Task: estimate the PBEsol + defect scattering theory result for off-center N_Pt in Pt2Al3 in P-3m1, No. 164 (remark: not checked against measurements).
Answer: direction-averaged residual resistivity per atomic percent in the dilute limit 33.2 μΩ cm per at.%

Task: estimate the r2SCAN on r2SCAN+rVV10 geometries result for a surface Ru atom (bonded to H, 6 Al and 4 Ru, and to C of the adsorbate; 0.1 Å above the adsorbate-free surface's top heavy atom; one of 3 alike) beside reacted (benzene)(1,3-cyclohexadiene)ruthenium (split into C12H13Ru (on Al and Ru) and H (on Ru)) on bare (110) face of RuAl (adsorbed at an areal density of 1.00/nm²) (remark: other products may be lower).
Answer: ground-state QTAIM charge of Ru -1.26 e, Q_Bader of Ru (final state, incl. core-hole charge) -1.23 e and max–min spread in initial-state Ru 3d5/2 chemical shifts among like atoms 0.17 eV

Q: What does r²SCAN give for an O atom (bonded to 2 Ga and 1 Zn; 3.93 Å from the defect) at an O vacancy (charge 0; the missing O was bonded to 3 Ga; nearest metals Ga at 1.6 Å, Ga at 1.6 Å, Ga at 2.3 Å, Ga at 3.3 Å and Ga at 3.7 Å) in non-crystalline Ga-Zn oxide of metal composition Ga:Zn = 5:1 (remark: such values missed their lab check; a learned potential made the glass; the sign means little, as η is near 1)?
A: The ¹⁷O quadrupolar coupling constant C_Q is -5.42 MHz and the asymmetry parameter of the nuclear quadrupole interaction is 0.99.

Task: estimate the r2SCAN on r2SCAN+rVV10 geometries result for the adsorbed product of the step O-H* + AlMe2Cl → O-AlMeCl* + CH4 on α-cristobalite SiO2(101) with 4.9 single silanols per nm² (coverage 0.61 per nm²) (remark: the product may have lower forms).
Answer: vacuum level with the adsorbate relative to that of the adsorbate-free surface 0.15 eV

Task: estimate the one-shot HSE06 on r2SCAN+rVV10 orbitals and geometries result for a free-standing (001) film of 6 cation layers cut from monoclinic (P21/c) ZrO2 (with 4 H2O taken up on each face per 27 Å² cell) (remark: not checked against measurements).
Answer: energy with respect to the bulk monoclinic (P21/c) phase and isolated H2O at 0 K -187.0 meV per cation

Task: estimate the PBEsol on r2SCAN+rVV10 geometries result for perovskite BaTiO3 with 1 N and 1 F both substituting for O per 8 formula units (most favorable arrangement found, cell and ions relaxed, space group Cm (No. 8), referred to pseudo-cubic axes a ≤ b ≤ c) (remark: this method missed its lab check).
Answer: aa component of the electronic dielectric tensor 6.13, electronic dielectric constant ε∞ along b 6.13 and electronic (ion-clamped) permittivity along c 5.72

Task: estimate the r²SCAN result for an O atom (bonded to 2 In and 1 Zn; 3.08 Å from the defect) at an O vacancy (charge +2; the missing O was bonded to 1 In, 1 Ga and 1 Zn; nearest metals Zn at 2.1 Å, Ga at 2.4 Å, In at 2.5 Å, In at 3.0 Å and Zn at 3.0 Å) in amorphous InGaZnO_x (In/Ga/Zn molar ratio 4/2/3) (remark: not checked against measurements; a learned potential made the glass; without the cell's charged background, about 0.2 eV higher per unit of positive charge; with the core hole its sign may differ).
Answer: O 1s BE shift (initial state only) vs. mean O BE of the defect-free film -0.09 eV and initial-state oxygen 1s core-electron binding energy minus that of the same atom without the defect 0.11 eV

Task: estimate the RPBE on r2SCAN+rVV10 geometries result for Mo adatom on free-standing 1H-MoS2 monolayer with a θ = 21.8° 5-7 tilt GB featuring S-S bonds (remark: the same calculation in r2SCAN+rVV10 missed its lab check).
Answer: binding energy at the most stable site, relative to the free atom (positive = bound) 6.39 eV and relative energy of the deepest site (zero: adatom on pristine sheet) -5.57 eV

Task: estimate the transition-state theory on r2SCAN-D4//PBE0-D3(BJ) result for the gas-phase reaction Nb(OEt)5 → NbH(OEt)4 + MeCHO (remark: not checked against measurements; the saddle lies below the separated products).
Answer: base-10 logarithm of the high-pressure limiting rate constant (in s⁻¹) at 200 °C -5.7, base-10 logarithm of the high-pressure limiting rate constant (in s⁻¹) at 300 °C -2.3 and base-10 logarithm of the high-pressure limiting rate constant (in s⁻¹) at 400 °C 0.0

Task: estimate the RPBE//rev-vdW-DF2 result for SiH2Cl adsorbed on Si-terminated NiSi2(111) (remark: the same calculation in rev-vdW-DF2 missed its lab check).
Answer: formation energy relative to SiH4(g), HCl(g) and H2(g) -0.96 eV

Task: estimate the ωB97M-V//ωB97X-D3(BJ) result for the gas-phase dissociative electron attachment e⁻ + BHEt2 → BEt2⁻ + H (remark: not checked against measurements).
Answer: thermochemical onset at 0 K 4.17 eV

Task: estimate the r2SCAN-D4/SMD//B3LYP-D4 result for the aqueous cleavage of the Si-Si bond of SiF-Si across the dimer of a nine-atom cage cut from Si(100) and capped with H (a cluster model of silicon) by HF (3 additional explicit H₂O, etchant at 1 mol L⁻¹, associative reaction path) (remark: this method missed its lab check).
Answer: ΔG‡ at 25 °C (maximum rise in G from the reactants or any prior minimum) 69.9 kJ mol⁻¹ and decadic logarithm of the Eyring–Polanyi rate per bond in s⁻¹ at 25 °C with etchant at 1 mol dm⁻³ 0.5

Q: What does B2GP-PLYP-D3(BJ)//ωB97X-D3(BJ) give for the gas-phase dissociation BF3(SMe2) → BF2(SMe2) + F (remark: not checked against measurements)?
A: The BDE(0 K) is 7.15 eV.

Task: estimate the RPBE + defect scattering theory result for tungsten replacing nickel in nickel monosilicide in Pnma, No. 62 (remark: not checked against measurements).
Answer: direction-averaged residual resistivity per atomic percent in the dilute limit 24.7 μΩ cm per at.%

Task: estimate the HSE06 on r2SCAN geometries result for an O atom (bonded to 4 In; 3.62 Å from the defect) at an O vacancy (charge +2; the missing O was bonded to 2 In and 1 Ga; nearest metals Ga at 1.9 Å, In at 2.2 Å, In at 2.2 Å, In at 3.4 Å and In at 3.8 Å) in amorphous InGaZnO_x (In/Ga/Zn molar ratio 3/1/1) (remark: such values missed their lab check; a learned potential made the glass; includes a lasting rearrangement of the glass).
Answer: ¹⁷O quadrupolar coupling constant C_Q 3.05 MHz

Q: What does ωB97M-V/SMD//B3LYP-D4 with no outer waters give for aqueous-phase [MnF3(H2O)3] (oct., mult. = 5)?
A: The lowest Mn–F WBI is 0.48, the largest WBI among the Mn–F bonds is 0.49, the minimum manganese–water Wiberg bond index is 0.14 and the highest Wiberg bond index (WBI) between Mn and a coordinated water molecule is 0.24.